1. ZrN/HfO₂/SiO₂ structure (t_HfO₂ = 1.8 nm, t_SiO₂ = 0.7 nm) containing 1 cap-plane Zr, 2 O-plane N, 4 contact-plane Hf and 2 second-plane C atoms: LDA threshold voltage -0.00689 V, effective work function 4.20 eV, work of separation 6.52 J/m²
2. TiN-gated HfO₂/SiO₂ (t_HfO₂ = 2.4 nm, t_SiO₂ = 0.7 nm, Al ×1 and Zr ×2 in cap plane, VO ×3 in O plane, vacancy ×4 in contact plane, O ×3 in 2nd plane): PBE threshold voltage -0.327 V, log10 of the gate leakage -3.52 A/cm², channel charge 15.2 10¹²/cm², effective work function 3.89 eV, work of separation 6.47 J/m²